Simulation summary

formula  symmetry  system  theory  remark  surface energy [J/m2]
tetragonal Ag8Ga (110) surface  I4/mmm  12.1 Å film  SG4  doubtful: it includes the strain energy of another functional's geometry  1.14
monoclinic MgLa2Y (100) surface  C2/m  13.1 Å film  HISS  doubtful: it includes the strain energy of another functional's geometry  0.81
Ta2MoCo9  P-3m1  (0001) surface, 12.4 Å film  MACE-MPA-0 (machine-learned potential)  -  2.55
SrNiGe3  I4mm  (100) surface, 8.7 Å film  hybrid DFT (HSE06)  doubtful: it includes the strain energy of another functional's geometry  0.82